Calculated properties

## β-Si3N4(0001) surface with 6.0 OH groups and 6.0 NH groups per nm², etch step (*N)2(*NH)SiF + HCl(g) → (*N)2SiClF···*NH2 (HCl adding across the Si-N back bond (to *NH)), 1.50 nm² cell
r2SCAN+rVV10 results
remark: this method missed its lab check on barriers; the surface is metastable, as it has a lower form
activation barrier (from the adsorbed state): 1.05 eV
transition-state energy (relative to the separated reactants): 0.79 eV
reverse barrier (from an intermediate): 0.28 eV
overall barrier (largest rise from any state to a later one): 1.05 eV

## amorphous HfF4, ligand transfer F* + Hacac → acac* + HF, which hands acac to a top Hf atom (originally bonded to 6 F), 1.39 nm² cell
ωB97M-V//r2SCAN+rVV10 results
remark: r2SCAN+rVV10 missed its lab check on barriers; a higher saddle may lie on the way; one site of one small amorphous model
activation barrier (from the adsorbed state): 0.80 eV
transition-state energy (relative to the separated reactants): -1.02 eV
reverse barrier (from the adsorbed products): 0.22 eV
overall barrier (largest rise from any state to a later one, desorption included): 0.93 eV

## (111)-oriented Si with 100% of its top-layer atoms carrying one CH3 apiece, etch step (*Si)3Si(CH3) + H2O(g) → (*Si)2Si(CH3)(OH) + *SiH (H2O breaking the Si-Si back bond), 1.15 nm² cell
RPBE//r2SCAN+rVV10 results
remark: r2SCAN+rVV10 missed its lab check on barriers
activation barrier (from the adsorbed state): 3.31 eV
transition-state energy (relative to the separated reactants): 3.34 eV
reverse barrier: 1.76 eV
overall barrier (largest rise from any state to a later one): 3.34 eV

## non-crystalline Ta2O5 with 4.7 surface OH groups per square nanometer, reaction O-H* + Hf(MeCp)2Me2 → O-Hf(MeCp)2Me* + CH4 (Hf(MeCp)2Me2 = dimethylbis(methylcyclopentadienyl)hafnium), 1.27 nm² cell
ωB97M-V//r2SCAN+rVV10 results
remark: r2SCAN+rVV10 missed its lab check on barriers; one patch of a glass that a learned potential made; the saddle covers only part of the step; the slab has a lower form
activation barrier (from the adsorbed state): 0.55 eV
transition-state energy (relative to the separated reactants): -1.00 eV